Calculated properties

Formula  Case  Theory  Remark  Result
loss of one I atom from adsorbed AlHI2 to the Al/Co-terminated CoAl(110) surface, leaving AlHI* and I*  -  r2SCAN+rVV10//rev-vdW-DF2  this method puts whole depositions too far uphill; an adsorbate has partly split; the slab's lower magnetic state isn't used  ΔE of reaction with adsorbates at infinite separation -0.56 eV
amorphous Al2O3 with 7.2 OH per nm²  O atom (bonded to H and C, and to Al of the surface) of intact adsorbed BuOH, coverage 0.90 per nm²  PBEsol ΔSCF on r2SCAN+rVV10 geometries  not checked against measurements; one small patch, and a learned potential made the glass; the surface is metastable, as it has a lower form  core-level O 1s binding-energy shift (relative to O bonded to H and C in gaseous BuOH) 0.74 eV